| compound | system | theory | remark | result |
|---|---|---|---|---|
| Nb substituting for Ti in amorphous Ru50Ti50 | mean of the per-site values | DFT-r2SCAN | not checked against measurements; a learned potential made the glass; only 1 site gave a value; sites were chosen for an easy hop of the host's atom | solute–vacancy binding energy for an adjacent Ti vacancy (positive = attraction) -0.05 eV; barrier to jump into a neighbouring Ti vacancy 1.14 eV |
| Cu substituting for Ti in amorphous TiN | mean of the per-site values | PBEsol on r2SCAN geometries | not checked against measurements; a learned potential made the glass; only 2 sites gave a value; sites were chosen for an easy hop of the host's atom | solute–vacancy binding energy for an adjacent Ti vacancy (positive = attraction) -0.04 eV |
| Au on Ti's site in amorphous Ti47N33O20 | mean over sites | RPBE on r2SCAN geometries | not checked against measurements; a learned potential made the glass; some hops differ from the host atom's; some hops don't start from their lowest state; only 2 sites gave a value; sites were chosen for an easy hop of the host's atom | solute–vacancy binding energy for an adjacent Ti vacancy (positive = attraction) 0.29 eV; ΔQ relative to Ti self-diffusion (ΔEm − Eb, vacancy mechanism, Eb > 0 for attraction) -0.21 eV |
| Li substituting for Ti in amorphous Ti47N33O20 | mean of the per-site values | PBEsol on r2SCAN geometries | not checked against measurements; a learned potential made the glass; sites were chosen for an easy hop of the host's atom | solute–vacancy binding energy for an adjacent Ti vacancy (positive = attraction) -0.35 eV; barrier to jump into a neighbouring Ti vacancy 0.12 eV; ΔQ relative to Ti self-diffusion (ΔEm − Eb, vacancy mechanism, Eb > 0 for attraction) -0.47 eV |